Relaxed structures from a DFT study of interstitial Ag in ScAl7N8 (Cm)

They can include metastable forms and reference structures, such as a clean host or a free molecule. Learned potentials proposed many of the starting structures, and made any amorphous part.

A periodic cell (AgAl56N64Sc8, atomic moments summing to 0.6 μB), relaxed in r2SCAN:
129
Lattice="-10.0372 -6.3218 -0.0035 10.0372 -6.3218 0.0035 0.0141 -6.3218 10.9645" pbc="T T T"
Sc -4.953 -9.328 0.027
Al 5.046 -6.304 0.021
N 7.024 -6.327 0.007
Sc -5.009 -3.231 0.023
N -2.91 -3.154 0.001
Al -2.448 -11.069 0.936
Al -2.262 -7.991 0.908
Al 2.548 -7.875 0.926
Al 7.574 -7.902 0.939
Ag -4.041 -6.32 0.92
Al 2.567 -4.748 0.918
Al -2.227 -4.626 0.942
N -0.541 -10.997 0.984
Al 2.396 -10.99 1.006
N -0.417 -8.06 1.018
Al -7.749 -8.029 1.041
N 4.454 -7.83 0.963
N -5.793 -4.828 1.035
N 4.472 -4.781 0.953
N -0.404 -4.564 1.041
N -0.554 -1.656 0.985
N -5.948 -7.931 1.127
Al -4.986 -11.069 2.721
N -3.071 -11.075 2.745
N -3.076 -7.9 2.739
Al 5.051 -7.881 2.731
N 6.964 -7.889 2.75
N -3.084 -4.75 2.727
Al 4.99 -11.068 2.789
Al -0.015 -11.046 2.773
N 1.882 -11.044 2.805
N -8.212 -7.926 2.847
Al -5.053 -7.905 2.781
Al 0.088 -7.93 2.766
N 1.987 -7.916 2.767
Al 9.984 -7.919 2.796
Al 0.099 -4.707 2.78
N 1.995 -4.719 2.769
N 4.419 -6.317 3.532
Al -2.518 -9.485 3.643
N -0.639 -9.472 3.55
N -5.681 -6.321 3.575
Al -2.421 -6.327 3.648
N -0.5 -6.32 3.647
Al 2.542 -6.318 3.638
N -0.663 -3.177 3.561
Al -2.467 -12.637 3.664
N -0.563 -12.634 3.68
Al 2.467 -12.649 3.667
Al -7.449 -9.483 3.675
N -5.537 -9.494 3.69
Al 2.583 -9.476 3.671
N 4.497 -9.471 3.674
Al 7.503 -9.484 3.653
N -2.965 -12.643 5.485
Al 0.023 -12.641 5.518
N 1.981 -12.64 5.518
Sc 5.013 -12.64 5.502
N -7.964 -9.477 5.48
Al -4.976 -9.487 5.522
N -3.035 -9.49 5.498
Sc -0.002 -9.481 5.471
N 2.073 -9.486 5.476
Al 5.053 -9.473 5.527
N 6.99 -9.477 5.502
N -2.958 -6.321 5.461
Al 0.034 -6.321 5.497
N 1.997 -6.321 5.492
Sc 5.006 -6.321 5.483
Sc 0.001 -3.161 5.472
Al -2.47 -14.207 6.426
Al 2.572 -14.239 6.426
N -0.586 -14.142 6.449
Al -2.471 -11.079 6.428
Al 7.557 -11.076 6.413
Al -7.479 -11.036 6.402
Al 2.572 -11.044 6.425
Al -2.48 -7.889 6.409
Al 2.558 -7.928 6.407
N -0.603 -7.805 6.439
N -0.603 -4.836 6.439
N -0.588 -11.143 6.453
N -5.601 -10.967 6.472
N 4.451 -10.959 6.484
N -5.585 -8 6.477
N 4.438 -7.993 6.483
N -3.068 -14.213 8.244
Al 0.097 -14.219 8.188
N 1.992 -14.222 8.227
Al -5 -11.067 8.235
N -3.084 -11.077 8.245
Al 0.093 -11.069 8.191
N 1.988 -11.059 8.223
Al 10.024 -11.057 8.195
N -8.158 -11.03 8.181
N 6.968 -11.041 8.231
Al -4.983 -7.925 8.242
N -3.072 -7.923 8.229
Al -0.017 -7.908 8.193
N 1.877 -7.93 8.186
Al -4.987 -14.213 8.253
Al 5.054 -11.025 8.254
Al -7.629 -12.638 8.939
N -0.471 -12.646 8.914
N -5.748 -12.635 9.031
N -0.619 -6.321 8.995
Al -2.419 -15.794 9.126
N -0.507 -15.793 9.117
Al 2.53 -15.806 9.112
Al -2.348 -12.64 9.072
Al 2.589 -12.639 9.142
N 4.518 -12.639 9.138
Al 7.522 -12.642 9.111
N -5.621 -9.499 9.051
Al -2.441 -9.5 9.127
N -0.534 -9.495 9.117
Al 2.529 -9.478 9.117
N 4.412 -9.456 9.067
N 1.988 -15.798 10.949
Al -6.02 -12.755 10.893
N -7.929 -12.659 10.915
N -2.198 -12.59 10.911
Sc -0.048 -12.632 10.943
Al 0.051 -9.472 10.946
N 1.938 -9.509 10.929
Sc -0.009 -6.324 10.927
N -2.835 -15.838 10.954
Al 0.064 -15.822 10.958
N 2.105 -12.638 10.959

A periodic cell (AgAl28N32Sc4, atomic moments summing to 0.6 μB), relaxed in r2SCAN with forces of up to 0.16 eV/Å left:
65
Lattice="-5.0116 6.3218 5.4805 5.0116 6.3218 -5.4805 -5.0257 6.3218 -5.484" pbc="T T T"
Sc 0.02 12.536 -10.846
Al -0.007 11.003 -8.191
N -0.761 9.501 -7.353
Al -2.388 12.646 -7.298
N -0.494 12.62 -7.332
Al -2.659 9.536 -7.203
Al 0.065 6.365 -5.452
N 1.99 6.361 -5.481
Sc 0.061 9.434 -5.492
N 2.142 9.449 -5.473
Al 0.064 12.474 -5.511
N -2.732 12.614 -5.467
N -2.925 6.238 -5.375
Al -4.948 9.502 -5.363
N -3.033 9.459 -5.352
Sc -4.901 12.803 -5.371
Al -2.001 14.072 -4.566
Al -2.435 7.849 -4.506
N -0.559 7.813 -4.462
Al 2.594 7.905 -4.524
N -5.572 7.962 -4.499
N -5.546 11.045 -4.504
Al -2.405 11.044 -4.508
N -0.541 11.069 -4.45
N -5.77 17.255 -4.419
Ag -3.994 15.171 -4.004
Al -4.93 7.872 -2.756
Al -4.952 11.104 -2.752
N -3.035 4.659 -2.715
N 1.944 4.792 -2.651
N -3.054 7.842 -2.719
Al 0.042 7.884 -2.688
N 1.973 7.881 -2.701
Al 0.077 10.968 -2.691
N -3.057 11.11 -2.73
Al -5.901 14.181 -2.721
N -2.318 14.216 -2.714
Al 0.09 4.824 -2.626
N -5.482 9.477 -2.046
Al -2.566 9.477 -1.93
Al -2.248 3.16 -1.761
Al -2.466 6.274 -1.801
N -0.584 6.35 -1.828
Al -7.37 9.432 -1.847
N -0.64 9.438 -1.832
N -0.462 12.501 -1.823
N -5.633 12.589 -1.763
Al -2.368 12.614 -1.805
N -0.343 3.227 -1.729
Al -7.57 12.493 -1.714
N -3.099 6.132 -0.044
N -7.31 9.44 0.025
Al -0.918 9.386 0.035
N -2.933 9.529 -0.042
Sc -5.09 9.555 -0.044
Al -2.4 4.7 0.945
Al -3.019 7.769 0.946
N -5.103 7.734 0.984
N -1.162 7.8 0.96
Al -7.285 11.06 1.001
Al -2.623 11.121 1.007
N -5.414 11.234 1.08
N -3.034 4.651 2.772
Al -5.085 7.847 2.893
N -3.032 7.836 2.927

A periodic cell (AgAl56N64Sc8, charge +2, atomic moments summing to 0.8 μB), relaxed in r2SCAN:
129
Lattice="-10.0372 -6.3218 -0.0035 10.0372 -6.3218 0.0035 0.0141 -6.3218 10.9645" pbc="T T T"
Al 0.047 -9.51 0.018
N 2.001 -9.496 0.02
Sc 4.986 -9.463 0.008
N -7.988 -6.351 0.001
Sc -0.026 -6.326 0.005
N 2.043 -6.323 0.003
Al 4.988 -6.286 0.013
N -2.942 -2.914 0.024
Sc -0.017 -0.057 0.018
Ag -2.874 -4.981 0.348
Al 2.549 -11.096 0.94
Al 2.539 -7.89 0.948
Al 7.429 -7.663 0.914
Al 2.547 -4.757 0.946
Al -2.45 -11.042 0.961
N -0.56 -11.014 0.987
Al -2.443 -8.056 0.957
N -0.564 -8.017 0.988
Al -7.498 -7.915 0.963
N -5.661 -7.868 1.027
N 4.431 -7.786 0.994
N -5.575 -4.88 0.961
N 4.414 -4.819 0.999
N -0.462 -4.584 1.013
N -0.699 -1.778 1.049
Al -1.701 -3.417 1.737
Al -4.989 -11.076 2.749
N -3.065 -7.882 2.748
Al -4.958 -4.759 2.733
Al 0.048 -14.203 2.792
N -3.074 -11.083 2.761
N 1.957 -11.06 2.754
Al 0.05 -11.049 2.753
N -8.117 -7.929 2.771
Al -4.977 -7.889 2.752
Al 0.047 -7.947 2.754
N 1.954 -7.924 2.763
Al 5.017 -7.878 2.756
N 6.966 -7.904 2.759
Al 0.14 -4.819 2.801
N 1.987 -4.731 2.782
N -3.034 -4.637 2.809
N -0.752 -3.192 3.445
N -0.624 -9.499 3.545
N -5.621 -6.316 3.534
Al 2.53 -12.644 3.648
Al -2.423 -6.292 3.633
N 4.412 -6.32 3.56
Al -2.437 -12.619 3.688
N -0.526 -12.644 3.673
Al -7.423 -9.481 3.675
N -5.523 -9.48 3.676
Al -2.509 -9.482 3.656
Al 2.587 -9.495 3.662
N 4.519 -9.485 3.669
N -0.504 -6.344 3.664
Al 2.535 -6.342 3.662
Al 7.335 -9.439 3.867
Sc -0.021 -3.176 5.435
N -2.952 -12.652 5.496
Al 0.044 -12.653 5.524
N 1.986 -12.656 5.493
N -7.995 -9.49 5.473
Al -4.976 -9.486 5.522
N -3.024 -9.488 5.508
Sc -0.007 -9.492 5.487
N 2.067 -9.496 5.479
Sc -5.018 -6.329 5.479
N -2.943 -6.314 5.46
Al 0.039 -6.33 5.521
N 1.985 -6.323 5.501
Sc 5.007 -6.322 5.503
Al 4.981 -9.492 5.557
N 6.942 -9.478 5.62
Al -2.463 -14.21 6.442
Al 2.55 -14.247 6.429
Al -7.489 -11.051 6.429
Al -2.469 -11.077 6.439
Al 2.54 -11.067 6.433
Al -2.467 -7.881 6.413
Al 2.533 -7.92 6.428
N -0.578 -14.163 6.457
N -0.589 -11.172 6.475
Al 7.566 -11.097 6.452
N -5.604 -10.966 6.479
N 4.416 -10.994 6.482
N -5.605 -8.001 6.468
N 4.404 -7.992 6.475
N -0.585 -7.809 6.468
N -0.582 -4.822 6.463
N -3.095 -14.296 8.192
Al 0.042 -14.233 8.228
N 1.94 -14.22 8.239
Al -10.005 -11.081 8.23
N -8.106 -11.081 8.235
Al -5.007 -11.055 8.243
Al 0.029 -11.099 8.225
N 1.929 -11.086 8.243
Al 5.046 -11.058 8.232
N 6.954 -11.064 8.234
Al -4.995 -7.92 8.226
N -3.081 -7.902 8.224
Al 0.03 -7.882 8.217
N 1.923 -7.905 8.235
Al 5.035 -7.937 8.221
N -3.083 -11.058 8.278
Al -2.509 -12.74 9.033
N -0.631 -12.666 9.03
N -5.636 -9.483 9.038
N 4.403 -9.495 9.03
Al -2.436 -15.833 9.135
N -0.519 -15.815 9.147
Al 2.514 -15.813 9.121
Al -7.489 -12.657 9.114
N -5.592 -12.665 9.108
Al 2.571 -12.652 9.134
N 4.483 -12.648 9.144
Al 7.524 -12.63 9.104
N -0.521 -9.486 9.129
Al 2.533 -9.491 9.098
Al -2.428 -9.437 9.132
N -0.621 -6.328 9.052
N -3.217 -13.175 10.756
Al -5.114 -12.764 10.945
N 6.959 -12.529 10.938
Al 0.147 -9.48 10.889
N -2.926 -15.889 10.955
N 2.018 -9.478 10.962
Sc 5.041 -9.488 10.962

A periodic cell (AgAl28N32Sc4, charge +2, atomic moments summing to 0.8 μB), relaxed in r2SCAN with forces of up to 0.24 eV/Å left:
65
Lattice="-5.0116 6.3218 5.4805 5.0116 6.3218 -5.4805 -5.0257 6.3218 -5.484" pbc="T T T"
Al 0.03 11.001 -8.244
Al -2.508 9.347 -7.438
N -0.612 9.421 -7.428
Al -2.399 12.605 -7.291
N -0.493 12.592 -7.32
N -3.346 8.909 -5.789
N 2.107 9.415 -5.499
Sc 0.054 9.453 -5.489
Sc -4.943 12.543 -5.489
N -3.076 15.875 -5.536
Al -0.023 6.271 -5.428
N -2.862 12.714 -5.433
N 1.91 6.284 -5.332
Ag -2.446 10.486 -4.93
Al -2.604 14.394 -4.626
Al -2.468 7.749 -4.539
N -0.589 7.792 -4.497
N -5.672 7.875 -4.473
Al 2.517 7.859 -4.47
N -5.57 10.872 -4.507
N -0.401 11.218 -4.451
N -5.53 14.256 -4.534
N -5.614 17.276 -4.521
Al -1.689 12.412 -3.748
N -3.079 4.685 -2.754
Al -4.965 7.866 -2.754
Al -4.923 10.999 -2.751
N -3.048 14.149 -2.764
Al -4.982 14.181 -2.756
Al 0.043 4.708 -2.738
N 1.954 4.689 -2.683
Al 0.046 7.837 -2.722
N -3.059 7.885 -2.748
N 1.948 7.855 -2.675
Al 0.164 10.963 -2.676
N -3.016 11.122 -2.644
N -0.72 12.59 -2.036
Al -2.446 3.127 -1.865
N -0.571 3.113 -1.889
Al -2.46 6.277 -1.882
N -0.586 6.268 -1.941
Al -7.462 9.448 -1.864
N -5.576 9.433 -1.922
Al -7.4 12.584 -1.87
N -0.511 9.438 -1.839
Al -2.42 9.478 -1.847
N -5.493 12.601 -1.829
Al -2.672 12.639 -1.607
Al -4.837 6.306 -0.082
N -7.947 12.547 -0.057
Al -0.138 3.016 -0.022
N -2.952 6.276 -0.038
Sc -4.987 9.402 0.019
N -2.919 9.434 -0.002
Al -0.001 9.465 -0.003
Sc 0.006 12.609 -0.048
Al -2.419 4.683 0.917
Al -2.384 7.85 0.873
Al -7.466 11.043 0.937
N -5.697 7.68 1.014
Al -2.467 11 0.979
N -5.593 11.079 0.98
N -3.05 7.773 2.638
N -2.994 4.699 2.734
Al -4.931 7.885 2.75

A periodic cell (AgAl28N32Sc4, charge +2, atomic moments summing to 0.8 μB), relaxed in r2SCAN with forces of up to 0.14 eV/Å left:
65
Lattice="-5.0116 6.3218 5.4805 5.0116 6.3218 -5.4805 -5.0257 6.3218 -5.484" pbc="T T T"
Al -0.185 11.077 -8.139
N -0.599 9.445 -7.396
Al -2.46 9.443 -7.3
Al -2.407 12.712 -7.29
N -0.52 12.722 -7.298
Al -2.556 15.822 -7.339
N 2.258 6.44 -5.574
Sc 4.675 6.418 -5.563
N -3.242 15.709 -5.569
Al -4.996 9.543 -5.482
N -3.055 9.517 -5.491
Sc -0.015 9.47 -5.47
N 2.054 9.527 -5.516
N -2.965 12.667 -5.502
N -0.635 7.715 -4.564
Al -2.633 7.953 -4.58
Al -2.479 11.105 -4.578
Al -2.5 14.254 -4.591
Al 2.599 8.028 -4.543
N -5.577 8.096 -4.488
N -5.618 11.017 -4.524
N -0.602 11.163 -4.548
N -5.645 14.243 -4.495
N -5.472 17.273 -4.531
Ag -1.606 5.71 -4.025
Al 0.038 7.889 -2.789
N 1.927 7.895 -2.776
Al -5.012 11.072 -2.763
N -3.1 11.076 -2.769
Al 0.047 11.09 -2.798
Al -4.975 14.238 -2.768
N -3.077 14.28 -2.781
N -3.202 4.739 -2.724
Al 0.299 4.698 -2.674
N -3.116 7.943 -2.744
Al -5.011 7.981 -2.737
N 2.177 4.761 -2.638
N -0.6 12.66 -2.067
N -0.659 6.273 -2.03
N -0.56 9.472 -1.959
Al -2.458 12.682 -2
Al -2.44 3.181 -1.861
N -0.502 3.193 -1.854
N -5.682 9.53 -1.94
Al -2.448 9.508 -1.918
Al -2.647 6.366 -1.786
Al -7.474 12.634 -1.833
N -5.53 12.659 -1.824
Sc -0.003 6.321 -0.051
N -2.775 9.447 -0.062
Al -0.259 9.367 -0.093
Sc -4.913 9.489 -0.062
Al -4.686 12.706 -0.13
N -3.077 6.338 0.028
Al -5.021 6.36 0.035
N -8.167 12.627 -0.025
Al -8.565 10.913 0.841
Al -2.474 4.758 0.927
N -5.619 7.883 0.948
Al -2.66 11.073 0.921
N -4.696 11.193 0.946
Al -2.473 7.883 0.959
N -3.072 4.764 2.731
Al -4.97 7.921 2.695
N -3.069 7.901 2.761

A periodic cell (AgAl28N32Sc4, charge +1), relaxed in r2SCAN:
65
Lattice="-5.0116 6.3218 5.4805 5.0116 6.3218 -5.4805 -5.0257 6.3218 -5.484" pbc="T T T"
Al -0.003 11.079 -8.233
N -0.645 9.512 -7.457
Al -2.535 9.593 -7.43
Al -2.435 12.676 -7.329
N -0.534 12.654 -7.304
N -3.291 10.058 -5.825
Sc -4.97 6.407 -5.482
Sc -0.089 9.489 -5.486
N 2.007 9.527 -5.493
N -2.971 12.772 -5.521
N -3.106 15.729 -5.529
Al 2.529 7.953 -4.565
Ag -2.828 8.515 -4.584
Al -2.506 11.211 -4.59
Al -2.478 14.244 -4.55
N -0.354 7.727 -4.476
N -5.627 8.08 -4.506
N -5.694 11.055 -4.493
N -0.622 11.187 -4.493
N -5.636 14.304 -4.537
N -5.553 17.33 -4.535
Al -1.659 6.574 -3.868
N 1.931 4.854 -2.86
N -3.09 4.77 -2.752
Al -4.994 11.084 -2.769
N -3.088 11.086 -2.755
Al -5.004 14.264 -2.776
N -3.099 14.267 -2.755
Al 0.053 4.742 -2.746
Al -5.009 7.947 -2.723
N 2.001 7.931 -2.726
Al 0.148 7.987 -2.702
Al 0.021 11.12 -2.734
N -3.101 7.838 -2.537
N -0.751 6.365 -2.075
N -0.604 3.196 -1.886
Al -7.5 9.513 -1.854
N -5.62 9.531 -1.919
N -5.531 12.677 -1.853
Al -2.471 12.675 -1.898
N -0.598 12.687 -1.941
Al -2.49 3.174 -1.837
Al -2.451 9.494 -1.84
N -0.536 9.512 -1.848
Al -7.442 12.672 -1.784
Al -2.669 6.286 -1.641
Sc -0.012 6.326 -0.07
Al -4.826 12.653 -0.109
N -2.951 12.667 -0.057
Al -0.081 3.284 -0.039
Al -5.047 6.359 0.047
N -2.937 9.523 0.003
Al -0.022 9.479 -0.008
Sc -5.005 9.554 0.014
N -3.112 6.333 0.126
N -7.903 12.532 0.063
Al -7.656 10.881 0.867
Al -2.404 11.103 0.873
Al -2.528 4.749 0.996
N -5.607 7.88 0.978
Al -2.489 7.939 0.968
N -5.709 11.267 0.994
Al -4.985 7.924 2.742
N -3.089 4.779 2.8
N -3.078 7.931 2.785

A periodic cell (AgAl28N32Sc4, charge +1), relaxed in r2SCAN:
65
Lattice="-5.0116 6.3218 5.4805 5.0116 6.3218 -5.4805 -5.0257 6.3218 -5.484" pbc="T T T"
Al 0.056 11.076 -8.212
N -0.737 9.462 -7.518
N -0.592 12.632 -7.357
Al -2.478 12.66 -7.316
Al -2.681 9.541 -7.096
Al -4.846 15.815 -5.555
Al -0.005 6.349 -5.486
N 1.941 6.413 -5.521
N 2.087 9.37 -5.515
Sc 0.019 9.509 -5.535
Al -0.077 12.54 -5.503
N -2.993 12.629 -5.493
N -2.958 15.808 -5.532
Sc -4.998 18.91 -5.462
Al -5.05 9.467 -5.427
N -3.117 9.496 -5.34
Al -2.466 14.199 -4.562
N -0.598 7.848 -4.533
N -5.599 7.941 -4.501
Al -2.478 7.887 -4.518
Al 2.559 7.899 -4.541
N -5.624 10.971 -4.49
Al -2.525 11.084 -4.485
N -0.671 11.092 -4.478
N -5.394 14.408 -4.453
N -5.708 17.192 -4.464
N -3.074 4.646 -2.862
Al 0.023 4.754 -2.751
Al 0.022 7.884 -2.768
Al 0.042 11.072 -2.761
N 1.948 4.734 -2.739
Al -4.977 7.9 -2.739
N -3.07 7.893 -2.711
N 1.929 7.888 -2.747
Al -4.98 11.037 -2.732
N -3.08 11.065 -2.687
Al -4.848 14.162 -2.688
N -2.999 14.222 -2.729
N -0.627 6.312 -1.967
N -5.61 9.466 -1.95
Al -2.521 6.216 -1.942
Al -7.486 9.485 -1.895
N -0.564 12.637 -1.918
Al -7.447 12.686 -1.876
Al -2.397 3.147 -1.847
N -0.489 3.169 -1.826
Al -2.411 9.497 -1.81
N -0.497 9.476 -1.836
N -5.534 12.638 -1.844
Al -2.451 12.646 -1.85
N -3.284 5.718 -0.309
Sc -0.059 6.342 0.002
Sc -4.982 9.442 -0.003
N -2.895 9.679 0.035
N -7.944 12.642 -0.025
Ag -2.798 7.558 0.385
Al -2.476 4.612 0.908
Al -7.418 11.061 0.865
Al -2.587 11.271 0.89
N -5.6 7.751 0.978
N -5.546 11.156 0.955
Al -1.689 9.194 1.712
N -3.062 4.762 2.72
Al -4.935 7.887 2.733
N -3.018 8.021 2.842

A periodic cell (AgAl56N64Sc8, charge +1), relaxed in r2SCAN with forces of up to 0.11 eV/Å left:
129
Lattice="-10.0372 -6.3218 -0.0035 10.0372 -6.3218 0.0035 0.0141 -6.3218 10.9645" pbc="T T T"
N -2.935 -9.588 -0.002
Sc -4.999 -9.454 0.001
Al 0.023 -9.501 0.022
N 1.972 -9.492 0.027
N -8.014 -6.344 0.007
Sc -0.051 -6.308 0.013
N 2.038 -6.32 0.011
Al 4.988 -6.289 0.019
Sc -5.013 -3.185 0.022
N 2.014 -3.142 0.003
N -2.919 -2.95 0.044
Sc -0.034 -0.052 0.023
Ag -2.823 -5.069 0.404
Al -2.47 -8.034 0.932
Al 2.538 -7.894 0.945
Al 7.425 -7.685 0.914
Al -2.459 -11.05 0.964
Al 2.528 -11.088 0.954
N -0.569 -11.011 0.995
N -0.583 -8.008 0.991
Al -7.503 -7.899 0.97
N -5.675 -7.847 1.042
N 4.435 -7.804 0.988
N -5.632 -4.875 0.989
N 4.415 -4.809 0.994
Al 2.541 -4.749 0.952
N -0.389 -4.562 1.042
N -0.698 -1.772 1.052
Al -1.7 -3.446 1.715
Al -4.996 -11.071 2.748
Al -4.967 -4.755 2.736
Al 0.04 -14.2 2.793
N -3.082 -11.08 2.765
N 1.935 -11.054 2.772
Al 0.035 -11.044 2.76
N -8.124 -7.922 2.783
Al -4.98 -7.876 2.756
N -3.071 -7.874 2.75
Al 0.037 -7.938 2.75
N 1.949 -7.921 2.766
Al 5.015 -7.881 2.756
N 6.959 -7.895 2.765
Al 0.159 -4.806 2.809
N 2.006 -4.726 2.804
N -3.043 -4.63 2.84
N -0.632 -9.489 3.549
N -0.752 -3.185 3.45
N -5.628 -6.31 3.553
Al -2.428 -6.282 3.637
N 4.412 -6.32 3.561
Al -2.444 -12.617 3.687
N -0.534 -12.641 3.679
Al 2.524 -12.635 3.657
Al -7.418 -9.473 3.682
N -5.52 -9.472 3.682
Al -2.517 -9.472 3.651
Al 2.58 -9.491 3.669
N 4.508 -9.479 3.678
N -0.503 -6.334 3.67
Al 2.537 -6.343 3.669
Al 7.343 -9.434 3.863
Sc -0.024 -3.172 5.436
N 1.984 -12.651 5.505
Sc -5.033 -12.641 5.503
N -2.955 -12.649 5.492
Al 0.04 -12.647 5.527
Sc 5.019 -12.647 5.494
N -7.997 -9.484 5.48
Al -4.976 -9.482 5.528
N -3.026 -9.483 5.506
Sc -0.013 -9.487 5.488
N 2.063 -9.49 5.49
N -2.944 -6.317 5.471
Al 0.032 -6.328 5.527
N 1.98 -6.319 5.508
Al 4.984 -9.485 5.561
N 6.943 -9.476 5.616
Al -2.462 -14.207 6.437
Al 2.548 -14.244 6.441
Al -2.471 -11.075 6.441
Al 2.539 -11.061 6.442
Al -7.493 -11.046 6.438
Al -2.471 -7.884 6.425
Al 2.532 -7.914 6.438
N -0.575 -14.16 6.455
N -0.587 -11.166 6.477
Al 7.562 -11.093 6.456
N -5.611 -10.962 6.479
N 4.415 -10.987 6.489
N -5.606 -7.999 6.48
N 4.401 -7.987 6.479
N -0.589 -7.808 6.476
N -0.586 -4.819 6.466
N -3.091 -14.297 8.164
Al 0.033 -14.227 8.234
N 1.937 -14.217 8.248
Al -10.013 -11.075 8.236
N -8.115 -11.074 8.242
Al -5.005 -11.053 8.245
Al 0.023 -11.103 8.233
Al 5.047 -11.054 8.241
N 6.952 -11.067 8.238
Al -4.995 -7.927 8.243
N -3.081 -7.914 8.237
Al 0.023 -7.884 8.227
N 1.917 -7.902 8.242
Al 5.044 -7.923 8.23
N -3.088 -11.06 8.252
N 1.929 -11.08 8.252
N -0.639 -12.667 9.03
N 4.407 -9.486 9.039
Al -2.449 -15.82 9.138
N -0.531 -15.812 9.146
Al 2.509 -15.81 9.138
Al -7.496 -12.651 9.125
N -5.609 -12.651 9.107
Al -2.539 -12.742 9.057
Al 2.566 -12.649 9.146
N 4.48 -12.646 9.148
Al 7.517 -12.635 9.11
N -5.639 -9.487 9.058
N -0.518 -9.489 9.139
Al 2.536 -9.483 9.109
N -0.628 -6.325 9.052
Al -2.433 -9.468 9.155
N -3.279 -13.232 10.703
N 6.96 -12.544 10.947
Al 0.162 -9.474 10.901
Al -5.09 -12.739 10.952

A periodic cell (AgAl28N32Sc4, charge +3), relaxed in r2SCAN with forces of up to 0.17 eV/Å left:
65
Lattice="-5.0116 6.3218 5.4805 5.0116 6.3218 -5.4805 -5.0257 6.3218 -5.484" pbc="T T T"
Al 0.054 11.06 -8.216
N -0.735 9.441 -7.53
N -0.563 12.607 -7.351
Al -2.456 12.647 -7.328
Al -2.69 9.519 -7.089
Al -4.863 15.81 -5.573
Al -0.01 6.355 -5.478
N 1.938 6.431 -5.528
N 2.074 9.413 -5.523
Sc -0.005 9.455 -5.535
Al -0.119 12.501 -5.51
Sc -5.009 12.631 -5.487
N -2.929 12.619 -5.494
N -2.964 15.796 -5.508
Sc -5.02 18.912 -5.475
Al -5.047 9.451 -5.425
N -3.112 9.47 -5.331
Al -2.423 14.191 -4.581
N -0.611 7.83 -4.503
N -5.603 7.938 -4.492
Al -2.485 7.872 -4.501
Al 2.554 7.918 -4.543
N -5.605 10.97 -4.497
Al -2.505 11.062 -4.487
N -0.644 11.062 -4.491
N -5.543 14.37 -4.518
N -5.71 17.175 -4.465
N -3.08 4.649 -2.811
Al 0.033 7.883 -2.755
Al 0.051 11.073 -2.764
N -3.021 14.222 -2.769
Al 0.03 4.741 -2.741
N 1.961 4.711 -2.743
Al -4.994 7.898 -2.725
N 1.938 7.877 -2.743
Al -4.981 11.035 -2.735
N -3.078 11.072 -2.698
Al -4.881 14.134 -2.704
N -3.07 7.892 -2.634
Al -2.474 6.2 -1.956
N -5.628 9.47 -1.958
Al -2.394 3.129 -1.852
N -0.607 6.306 -1.94
Al -7.502 9.478 -1.89
N -0.572 12.643 -1.942
Al -7.445 12.67 -1.869
Al -2.459 12.654 -1.864
N -0.482 3.15 -1.829
Al -2.394 9.539 -1.839
N -0.496 9.482 -1.843
N -5.537 12.627 -1.836
N -3.201 5.829 -0.205
Sc -5.053 9.524 -0.023
N -2.929 9.715 0.021
N -7.968 12.646 -0.013
Ag -2.868 7.693 0.295
N -5.494 7.754 0.934
Al -7.447 11.072 0.888
Al -2.584 11.305 0.899
Al -2.442 4.593 0.955
N -5.576 11.184 0.982
Al -1.699 9.249 1.753
N -3.06 4.761 2.733
Al -4.918 7.881 2.735
N -3.005 8.003 2.786
